Task: estimate the r²SCAN result for a neutral O vacancy (site 2 of 8) in CaCdBi4O12 (space group Pm) (36-atom cell, from the pure elements) (remark: doubtful: it includes the strain energy of another functional's geometry).
Answer: formation energy E_f 1.03 eV

Q: What does PBE+D3(BJ) give for a neutral silicon vacancy in chalcopyrite BeSiN2 (space group #122) (32-atom cell, from the pure elements) (remark: doubtful: it includes the strain energy of another functional's geometry)?
A: The formation energy E_f is 9.38 eV.

Q: What does PBE give for a neutral nitrogen vacancy in NaNCO (space group #160) (52-atom cell, from the pure elements)?
A: The formation energy E_f is 3.38 eV.

Task: estimate the PBE result for a neutral O vacancy (next to 1 Cd and 3 Mn) in Cd2Mn3O8 (space group P63mc) (26-atom cell, from the pure elements).
Answer: formation energy E_f 3.74 eV

Q: What does LDA give for a neutral silver vacancy in rock-salt AgCl (space group #225) (32-atom cell, Ag-rich)?
A: The formation energy E_f is 0.06 eV.

Q: What does LDA give for neutral antisite silicon on the tungsten sublattice (next to 2 Ge and 8 Si) in W2Si3Ge (space group #38) (36-atom cell, from the pure elements) (remark: doubtful: it includes the strain energy of another functional's geometry)?
A: The formation energy E_f is 4.44 eV.

Q: What does PBE+D3(BJ) give for a neutral platinum vacancy (next to 3 S and 3 Te) in Pt2SSe2Te (space group #156) (24-atom cell, from the pure elements) (remark: doubtful: it relaxed to a cell whose proportions differ from the given one's by over 8%)?
A: The formation energy E_f is 2.32 eV.

Q: What does MACE-MPA-0 (machine-learned potential) give for a neutral P interstitial in CsMn2P2 (space group I4/mmm) (25-atom cell, from the pure elements)?
A: The formation energy E_f is 0.77 eV.

Task: estimate the PW91 result for neutral antisite carbon on the silicon sublattice in TiSi2C3 (space group #119) (54-atom cell, from the pure elements) (remark: doubtful: it includes the strain energy of another functional's geometry).
Answer: formation energy E_f 4.00 eV

Q: What does PBE give for a neutral Ga-on-Te antisite in Li3SrGaTe4 (space group P-43m) (36-atom cell, from the pure elements)?
A: The formation energy E_f is 2.16 eV.

Task: estimate the PBE result for a neutral barium vacancy (next to 6 Bi, 9 Pd and 3 Sb) in BaPd2SbBi (space group #25) (30-atom cell, from the pure elements).
Answer: formation energy E_f 3.34 eV

Q: What does vdW-DF give for the neutral beryllium self-interstitial in Be2YTaSi2 (space group #164) (24-atom cell, from the pure elements) (remark: doubtful: it includes the strain energy of another functional's geometry)?
A: The formation energy E_f is 2.76 eV.

Q: What does LAK give for neutral antisite nitrogen on the carbon sublattice in Nb3MoCN2 (space group #107) (35-atom cell, from the pure elements) (remark: doubtful: it includes the strain energy of another functional's geometry)?
A: The formation energy E_f is -1.35 eV.

Task: estimate the r²SCAN result for a neutral Te-on-Cd antisite in wurtzite CdTe (space group P63mc) (36-atom cell, Cd-rich).
Answer: formation energy E_f 3.76 eV

Task: estimate the r²SCAN result for a neutral carbon vacancy in HfZrCN (space group #160) (28-atom cell, from the pure elements).
Answer: formation energy E_f 2.26 eV

Q: What does r²SCAN give for a neutral nickel vacancy in breithauptite (NiSb) (48-atom cell, Sb-rich)?
A: The formation energy E_f is 0.12 eV.

Q: What does PBEsol give for a neutral manganese vacancy in MnPd (space group #123) (32-atom cell, Pd-rich)?
A: The formation energy E_f is 1.31 eV.

Task: estimate the SevenNet-l3i5 (machine-learned potential) result for a neutral gallium vacancy (site 1 of 2) in β-Ga2Se3 (30-atom cell, Se-rich).
Answer: formation energy E_f 1.20 eV

Q: What does PBEsol give for a neutral Pt vacancy in ZrPtSi2 (space group Pmc21) (32-atom cell, from the pure elements)?
A: The formation energy E_f is 2.47 eV.

Task: estimate the PBE result for a neutral N vacancy (site 2 of 4) in Ge3N4 (space group P31c) (28-atom cell, Ge-rich).
Answer: formation energy E_f 2.52 eV

Q: What does LDA give for neutral antisite copper on the tin sublattice in Cu2AlSn (space group #187) (32-atom cell, from the pure elements) (remark: doubtful: it includes the strain energy of another functional's geometry)?
A: The formation energy E_f is 1.65 eV.

Task: estimate the LDA result for the neutral germanium self-interstitial in Ge5Si11 (space group #6) (32-atom cell, Si-rich) (remark: doubtful: it includes the strain energy of another functional's geometry).
Answer: formation energy E_f 3.13 eV

Task: estimate the PBEsol result for a neutral iron vacancy (next to 4 Fe and 4 Ni) in Fe3Ni (space group #225) (32-atom cell, Fe-rich).
Answer: formation energy E_f 1.61 eV

Task: estimate the r2SCAN+rVV10 result for a neutral Ge vacancy (site 2 of 2) in SiGe2N4 (space group P21/m) (28-atom cell, from the pure elements) (remark: doubtful: it includes the strain energy of another functional's geometry).
Answer: formation energy E_f 9.65 eV

Task: estimate the r²SCAN result for a neutral scandium vacancy in ScSn3 (space group #194) (24-atom cell, Sc-rich) (remark: doubtful: it includes the strain energy of another functional's geometry).
Answer: formation energy E_f 1.28 eV

Task: estimate the r²SCAN result for a neutral germanium vacancy (next to 3 Ge and 1 Si) in Ge2SiC (space group #156) (32-atom cell, from the pure elements).
Answer: formation energy E_f -0.41 eV

Task: estimate the PET-OMAD-S (machine-learned potential) result for the neutral aluminum self-interstitial in SrCaZr2Al8 (space group #8) (36-atom cell, from the pure elements).
Answer: formation energy E_f 3.16 eV

Task: estimate the AM05 result for a neutral antimony vacancy (site 2 of 2) in In3AsSb2 (space group #44) (under -0.75% of biaxial strain in the (100) plane ({110} on the underlying cubic axes), 30-atom cell, from the pure elements) (remark: doubtful: it includes the strain energy of another functional's geometry).
Answer: formation energy E_f 2.02 eV

Task: estimate the PET-OMAD-S (machine-learned potential) result for a neutral gallium vacancy in InGaTe2 (space group #166) (28-atom cell, from the pure elements).
Answer: formation energy E_f 0.38 eV

Q: What does r²SCAN give for a neutral Cu-on-Zn antisite in CuZn (space group R-3m) (32-atom cell, Cu-rich) (remark: doubtful: it includes the strain energy of another functional's geometry)?
A: The formation energy E_f is -0.16 eV.

Q: What does r²SCAN give for a neutral Se vacancy in a sheet of TiSe2 (36-atom cell, Ti-rich) (remark: doubtful: it includes the strain energy of another functional's geometry)?
A: The formation energy E_f is -0.08 eV.

Q: What does MACE-MPA-0 (machine-learned potential) give for a neutral Sr-on-Cs antisite in CsSr2AsCl2 (space group P-6m2) (24-atom cell, from the pure elements)?
A: The formation energy E_f is 0.84 eV.